{"compound": "Ca3Pt4Si2", "space_group": "C2/m, no. 12", "method": "r2SCAN+SOC", "formation energy from the elements [eV/atom]": -0.98}
{"compound": "MgCdHg2Te4", "space_group": "R3m", "method": "PET-OMat-S+D3(BJ) (machine-learned potential)", "formation energy from the elements [eV/atom]": -0.33}
{"compound": "RuSnSe", "space_group": "P21/c", "method": "PET-OMAD-S (machine-learned potential)", "formation energy from the elements [eV/atom]": -0.31}
{"compound": "Nb2Te", "space_group": "P4/nmm, no. 129", "system": "two-dimensional structure, 1-layer", "method": "PET-OMat-S (machine-learned potential)", "remark": "doubtful: it includes the strain energy of another functional's geometry", "formation energy from the elements [eV/atom]": -0.28}
{"compound": "WRh8", "space_group": "I4/mmm, no. 139", "method": "r2SCAN-L", "remark": "doubtful: it includes the strain energy of another functional's geometry", "formation energy from the elements [eV/atom]": -0.13}
{"compound": "Hf3Zr5O4", "space_group": "Imm2, no. 44", "method": "DFT-PBEsol", "formation energy from the elements [eV/atom]": -1.83}
{"compound": "Y2Ag2Mg3", "space_group": "C2/m, no. 12", "method": "r2SCAN+D3(BJ)-ATM+SOC", "formation energy from the elements [eV/atom]": -0.25}
{"compound": "Zr2CuSi4", "space_group": "Cmcm, no. 63", "method": "r2SCAN+D3(BJ)-ATM", "formation energy from the elements [eV/atom]": -0.63}